{"formula": "Cs5AuAs2", "sg": "R-3m", "xc": "HSE06 hybrid DFT", "elastic modulus C44 [GPa]": 3.38, "Poisson's ratio (Hill)": 0.333, "isotropic aggregate VP [km/s]": 2.142, "polycrystalline transverse sound velocity [km/s]": 1.072, "Debye temperature (elastic) [K]": 104.0}
{"formula": "NbCoGe", "sg": "F-43m", "case": "neutral Co interstitial, 48-atom cell, from the pure elements", "xc": "PET-OMat-S (machine-learned potential)", "formation energy [eV]": 1.00}